Ru(0001)-(2×2) with 0.25 ML of O in hcp sites, N atom (bonded to 2 H and C, and to Ru of the surface) of intact adsorbed (3-aminopropyl)triethoxysilane, surface coverage 0.57 nm⁻² by PBEsol ΔSCF on r²SCAN+rVV10 geometries (remark: not checked against measurements) -> core-level N 1s binding-energy shift (relative to N bonded to 2 H and C in gaseous APTES, after adding the adsorbate-free surface's work function) 0.40 eV
molybdenum mononitride (space group Pnma, No. 62), vacancy-assisted Cr migration, on the Mo site, paired with a V_Mo, axes b < c < a by optB86b-vdW on r²SCAN geometries (remark: not checked against measurements; the perfect host can distort, which makes this less sure; activation energies built on it missed their lab check) -> diffusion barrier along [010] 2.46 eV, upper estimate of the hopping barrier for two-dimensional migration within the (100) plane 2.78 eV, upper bound on the barrier to 3D long-range migration, Em 3.19 eV, E_saddle,max (solute hops) − E_min (solute–vacancy pair) 1.94 eV
gas-phase dissociative electron attachment e⁻ + CrCpF → CrF + Cp⁻ by CCSD(T)//ωB97X-D3(BJ) (remark: not checked against measurements) -> Eth (thermochemical, 0 K) 1.62 eV
bare Mo(110) surface, band of the rock of CH3 bonded to In and Mo (mixed with the Mo-C stretch of CH3 bonded to In and Mo; the lower in wavenumber of 2 such; one mode per cell) at the reacting site after the step InMe3 → InMe2* + Me*, cell covering 1.1 square nanometres by DFT-PBEsol (remark: not checked against measurements; the product may have lower forms) -> surface-normal component of the infrared intensity per cell 0.7 km/mol
the reaction SiH3CH3* → SiH2CH3* + H* on Si-terminated NbSi2(10-12) precovered with 9.1 Cl per nm², 1.53 nm² cell by r²SCAN+rVV10//rev-vdW-DF2 (remark: the same calculation in rev-vdW-DF2 missed its lab check on clean surfaces' barriers; the surface itself rearranges; an adsorbed state may be short-lived; the layer has a lower arrangement that the search missed; the layer rearranges into a higher form than its reference, and a lower one may exist; the search may have missed a lower arrangement of the layer; may include a further rebuilding of the surface; the barrier may be far too high, as the top wasn't joined to the reactant; getting through the layer probably has a higher barrier; no saddle, as the path falls straight to the products) -> top of the proposed energy profile, referenced to the adsorbed reactant 0.52 eV
hexagonal gallium nitride, vacant Ga site paired with a substitutional In impurity at the Ga site, charge -3, atom: N with 2 Ga at 1.84 Å and 1 In at 2.03 Å, 2.0 Å from the defect by HSE06 ΔSCF on r²SCAN geometries (remark: such values missed their lab check) -> N 1s core-level shift relative to the perfect crystal -2.71 eV
reaction of adsorbed BH3 with adsorbed F to give adsorbed BH2 and adsorbed HF on Ir(211) pre-covered with 12.8 F atoms per nm², 1.09 nm² of surface per periodic cell by rev-vdW-DF2 (remark: this method missed its lab check on clean surfaces' barriers; a bond is so stretched that an adsorbate may be little more than its pieces; the layer rearranges into a higher form than its reference, and a lower one may exist; an adsorbed state may be short-lived) -> Ea,rev (from separately adsorbed products) 1.79 eV
Sb_n cluster (n = 3) on a 4H-SiC(0001) slab with all top Si atoms singly H-terminated, lowest-energy non-flat-lying structure by r²SCAN+rVV10 -> shortest Sb-Sb internuclear distance in the cluster 2.70 Å, distance to the nearest surface H atom 3.16 Å, cluster net charge from Bader analysis 0.03 e, Hirshfeld net spin population N↑ − N↓ of the cluster 0.9 Bohr magnetons, adhesion energy relative to the free cluster frozen in its supported geometry (positive = bound) 0.33 eV
zinc-blende GaP (space group F-43m), Mg on Ga's site next to a vacancy of Ga, charge -2, atom: Ga with 4 P at 2.35 to 2.66 Å, 3.6 Å from the defect by HSE06 ΔSCF on r²SCAN geometries (remark: such values missed their lab check, which had only other elements; one k-point can split like atoms by about 0.3 eV) -> Ga 2p core-level shift relative to the perfect crystal -0.11 eV
reaction Ti(CH3)2Cp2* → Ti(cyclo[CCHCHCHCH])(CH3)2(Cp)* + H* on Si-terminated C54-TiSi2(111) precovered with 2.8 (Cp) per nm², 1.82 nm² of surface per periodic cell by optB88-vdW//rev-vdW-DF2 (remark: the same calculation in rev-vdW-DF2 missed its lab check on clean surfaces' barriers; the surface itself rearranges) -> forward activation barrier from the adsorbed reactant 1.61 eV, transition-state energy relative to the gas-phase reactant 0.66 eV, difference in gas-referenced transition-state energy between the covered and clean surfaces (covered − clean) 0.32 eV
α-quartz silica, substitutional Tc impurity at the Si site, total spin moment of 3 μB in the 0 charge state and 4 μB in the -1 charge state by DD-r²SCAN -> acceptor level (-/0) above Ev 6.29 eV, acceptor level (-/0) below Ec 4.29 eV
otherwise adsorbate-free Ge(001)-(2×1), reaction NH2* → NH* + H* (decomposition of an adsorbed fragment; the group's H moves to a surface Ge atom that is two bonds from its site, and its N atom bonds to a surface Ge atom that is bonded to its site) at neighbouring atoms of two dimers in one row (Ge-NH2 and Ge-H), cell cross-section 2.56 nm² parallel to the surface by rev-vdW-DF2//r²SCAN+rVV10 (remark: r2SCAN+rVV10 missed its lab check on barriers; a spin crossing wasn't calculated; a state with two lone dangling bonds may have a lower, spin-polarized form; its electronic state is in doubt; may be too high, as neighbouring dimers tilt alike at a saddle) -> backward reaction barrier 0.66 eV
zircon (ZrSiO4), H interstitial defect paired with a substitutional P impurity at the Si site, charge -1, spin 1/2, about C1 symmetry, nucleus: H with 1 P at 1.38 Å, part of the defect, 5.06 Å from the atom with the most spin by hybrid DFT (HSE06) (remark: this charge is never the stable one) -> smallest-magnitude principal value of the ¹H hyperfine tensor -0.08 MHz, ¹H hyperfine parameter A2 (principal values ordered by magnitude) -0.22 MHz, strongest principal component of the ¹H hyperfine interaction 1.96 MHz
a free-standing (10-10) film of 6 cation layers cut from wurtzite (P63mc) ZnO, 2×1 cell, bare, doped with 2 N for O and 1 O vacancy per 34 Å² cell, dopants in the second cation layer by one-shot HSE06 on r²SCAN+rVV10 orbitals and geometries (remark: not checked against measurements; the k-mesh can miss a band edge) -> vacuum level on the side nearer the dopants minus the valence band edge energy 6.12 eV, far-side ionization potential (IP) 6.53 eV, electron affinity Eea of the film face nearer the dopant atoms 4.40 eV, electron affinity of the far surface 4.81 eV, calculated Eg (counting any surface states) 1.73 eV
ordered Hf0.5Zr0.5O2 (space group Pc, No. 7), vacant O site paired with a substitutional Ga impurity at the Hf site, polar orthorhombic phase, Hf and Zr in alternate (001) planes, charge 0, spin 1/2, on the O site with 2 Hf and 1 Zr at a mean 2.11 Å, about C1 symmetry, nucleus: O with 1 Hf at 2.03 Å and 2 Zr at 2.04 to 2.13 Å, 2.75 Å from the atom with the most spin by hybrid DFT (HSE06) (remark: this charge is never the stable one) -> ¹⁷O A_iso -23.3 MHz, electron–nuclear dipolar coupling constant T for ¹⁷O (A∥ = A_iso + 2T) -3.39 MHz, ¹⁷O NQCC -1.02 MHz, EFG asymmetry parameter η 0.65, N↑ − N↓ in the atom's Voronoi cell 0.042 electrons, atomic s spin population ρs (PAW sphere) 0.003 electrons
h-boron nitride, substitutional O impurity at the N site paired with a substitutional O impurity at the N site, in the -1 charge state with spin 1/2, roughly C1 point symmetry, at the measured lattice by PBEsol on HSE06 geometries -> net spin magnetization summed over all B sites 0.82 electrons, net spin magnetization summed over all N sites 0.09 electrons, net spin magnetization summed over all O sites 0.08 electrons
gaseous GaClBr2, name: dibromochlorogallium by G0W0@ωB97X-D3(BJ)//ωB97X-D3(BJ) (remark: not checked against measurements) -> binding energy of occupied level 2, counted from the highest, with levels of like energy grouped 11.5 eV, binding energy of occupied level 3, counted from the highest, with levels of like energy grouped 11.7 eV, binding energy of occupied level 4, counted from the highest, with levels of like energy grouped 11.9 eV, binding energy of occupied level 5, counted from the highest, with levels of like energy grouped 12.7 eV, binding energy of occupied level 6, counted from the highest, with levels of like energy grouped 13.2 eV, binding energy of occupied level 7, counted from the highest, with levels of like energy grouped 13.4 eV
diamond cubic silicon, substitutional S atom paired with a substitutional S atom, charge +1, spin 1/2, about D3d symmetry, nucleus: Si with 4 Si at 2.35 to 2.37 Å, 2.36 Å from the atom with the most spin, mean of 12 alike by PBEsol on HSE06 geometries (remark: probably depends on the cell's size; sensitive to the k-mesh; the isotropic part lacks core polarization) -> ²⁹Si isotropic hyperfine coupling constant 2.49 MHz, axial component b of the ²⁹Si hyperfine tensor (A∥ = a + 2b) -0.27 MHz
fluorinated α-Al2O3(0001) with 15.3×10¹⁴ F/cm², reaction Al* + F* + CH3SH(g) → Al(SCH3)* + HF(g) at a top Al atom (originally bonded to 3 O and 3 F), simulation cell with a 1.37 nm² cross-section parallel to the surface by RPBE//r²SCAN+rVV10 (remark: not checked against measurements) -> ligand-uptake reaction energy 1.97 eV
one Ga atom on free-standing monolayer 1H-MoTe2 with one Mo vacancy by HSE06+rVV10 on r²SCAN+rVV10 geometries (remark: the same calculation in r2SCAN+rVV10 missed its lab check) -> −ΔE_ads at the most stable site, relative to the free atom 4.32 eV, relative energy of the deepest site (zero: adatom on pristine sheet) -2.68 eV
amorphous indium-zinc oxide (1:5 In:Zn), Zn atom (bonded to 4 O; 3.73 Å from the defect) at an O vacancy (charge 0; the missing O was bonded to 2 In and 2 Zn; nearest metals In at 1.2 Å, Zn at 2.0 Å, In at 2.5 Å, Zn at 2.7 Å and Zn at 3.6 Å) by DFT (r2SCAN) (remark: not checked against measurements; a learned potential made the glass; with the core hole its sign may differ) -> initial-state Zn 1s core-level shift (CLS) from the mean Zn binding energy in the defect-free film -0.19 eV, initial-state ΔBE(Zn 1s) vs. the same atom without the defect 0.00 eV
V_O + S near the interface of o-Hf0.5Zr0.5O2(100) on amorphous SiO2, 0.7 Å from interface 1, on the orthorhombic Hf0.5Zr0.5O2 side by hybrid DFT (HSE06) (remark: one site in one model; the defect moves or rebonds away from this site) -> net spin magnetic moment in charge state +6 0.00 Bohr magnetons, length of the shortest bond formed by the S atom, with O, charge state +6 1.501 Å, IAO-based partial atomic charge on S at total charge +6 1.76 e
aqueous oxidation of the Si-As bond of SiH2(OH)-AsH2 (a cluster model of arsenic-doped silicon) by H2O2 with F⁻, 3 additional explicit solvent waters, etchant standard state 1 mol/L, etchant pieces together from the start, non-lowest alternative, multistep oxidation by ωB97M-V/SMD//B3LYP-D4 (remark: this method missed its lab check) -> Gibbs free energy barrier at 25 °C (largest rise from the reactants or any preceding minimum) 73.1 kJ/mol
a-InGaZnO4 (6.9 OH/nm²), band of the symmetric Al-C stretch of CH3 bonded to Al (mixed with the rock of CH3 bonded to Al; one mode per cell) at the reacting site after the step O-H* + AlMe3 → O-AlMe2* + CH4, cell covering 1.2 square nanometres by r²SCAN+rVV10 (remark: such values missed their lab check in r2SCAN+rVV10; one small patch, and a learned potential made the glass; the product may have lower forms) -> ν̃_harm 593 cm^-1
GeSe glass, reaction Ge-Se + HCl → Ge-Cl + H-Se of one molecule with one Ge-Se bond, one bond chosen as representative, 2.4 Å long, coordination 4 Se at the attacked Ge and 2 Ge at the leaving Se, angle at that Se 98° by rev-vdW-DF2 on r²SCAN+rVV10 geometries (remark: the same calculation in r2SCAN+rVV10 missed its lab check on reaction energies; a learned potential made the glass) -> reaction energy relative to the gas-phase molecule and the pristine glass (negative = exothermic) 0.77 eV
amorphous Ga-Zn oxide (Ga:Zn = 1:2), Zn atom (bonded to 4 O; 2.61 Å from the defect) at an O vacancy (charge +2; the missing O was bonded to 1 Ga and 2 Zn; nearest metals Ga at 1.9 Å, Zn at 2.6 Å, Zn at 3.0 Å, Ga at 3.0 Å and Zn at 3.6 Å) by DFT (r2SCAN) (remark: such values missed their lab check; a learned potential made the glass) -> C_Q (e²qQ/h) of ⁶⁷Zn -35.0 MHz, EFG asymmetry parameter η 0.60
(10-10) face of AlN with one F adsorbed on each topmost Al site and one H on each topmost N site, etch step *Al + *NH2 + HBr(g) → *Al-Br + NH3(g) (HBr turning NH2 into NH3; once the site has reacted with 1 HBr), computational cell spanning 0.93 nm² in the surface plane by RPBE//r²SCAN+rVV10 (remark: not checked against measurements; includes the relief of any strain from the step before; the reference surface relaxed to a lower form) -> relative energy of the separated products (separated reactants = 0) 0.61 eV, energy of reaction from infinitely separated reactants to surface-bound products prior to desorption 3.18 eV
amorphous In-Zn oxide (In:Zn = 2:1), O atom (bonded to 1 In and 2 Zn; 3.79 Å from the defect) at interstitial H (charge -1; as H on metal; nearest metals Zn at 1.6 Å, Zn at 1.7 Å, In at 2.9 Å, In at 3.3 Å and Zn at 3.6 Å) by DFT (r2SCAN) (remark: such values missed their lab check; a learned potential made the glass; usually not the lowest form at this charge; includes a lasting rearrangement of the glass; the sign means little, as η is near 1) -> nuclear quadrupole coupling constant C_Q of ¹⁷O -2.48 MHz, EFG asymmetry parameter η 0.90
silicon-rich hydrogenated amorphous silicon nitride (SiN:H) with 13% H (modelled as Si52N56H16), reaction Si-Si + H2 → Si-H + H-Si of one molecule with one Si-Si bond, at one 2.37 Å bond picked as typical, with the attacked Si bonded to 1 H, 2 N and 1 Si, and the leaving Si to 2 N and 2 Si at angles of 105°, 115° and 124° to the bond by rev-vdW-DF2 on r²SCAN+rVV10 geometries (remark: the same calculation in r2SCAN+rVV10 missed its lab check on reaction energies; the glass is a bond-switching model) -> reaction energy relative to the gas-phase molecule and the pristine glass (negative = exothermic) -0.08 eV
SiH(OH)2-SiH3 + HF2⁻ + NH4⁺ (aqueous Si–Si cleavage, Si cluster model), with 3 extra water molecules treated explicitly, 1 mol L⁻¹ preassembled etchant, via an associative pathway by ωB97M-V/SMD//B3LYP-D4 (remark: this method missed its lab check) -> in vacuo electronic energy contribution to the free energy of activation at 25 °C 16.8 kJ/mol, continuum solvation contribution to ΔG‡ at 25 °C -15.8 kJ/mol, ΔZPVE term in ΔG‡ (25 °C) 6.7 kJ/mol, ΔH_therm contribution to ΔG‡(25 °C) -1.3 kJ/mol, entropic barrier −TΔS‡ at 25 °C 52.5 kJ/mol
molybdenum monocarbide (space group P-6m2, No. 187), vacancy-assisted Sn migration, at a C lattice site with a paired C vacancy, rich limits bounded by the pure elements or by spontaneously forming vacancies, no competing compounds included by RPBE on r²SCAN geometries (remark: the same calculation in r2SCAN missed its lab check; an upper bound; diffusion in real samples may be far faster) -> diffusion activation energy at the equilibrium vacancy concentration under Mo-rich conditions 3.83 eV, diffusion activation energy at the equilibrium vacancy concentration under C-rich conditions 4.19 eV
amorphous In-Ga-Zn-O (In:Ga:Zn = 1:2:1), In atom (bonded to 6 O; 3.00 Å from the defect) at interstitial H (charge +1; as a hydroxyl; nearest metals Ga at 2.5 Å, Ga at 2.5 Å, Zn at 2.9 Å, In at 3.0 Å and In at 3.9 Å) by DFT (r2SCAN) (remark: not checked against measurements; a learned potential made the glass; without the cell's charged background, about 0.2 eV higher per unit of positive charge; with the core hole its sign may differ) -> initial-state In 1s core-level shift (CLS) from the mean In binding energy in the defect-free film 0.15 eV, initial-state ΔBE(In 1s) vs. the same atom without the defect 0.12 eV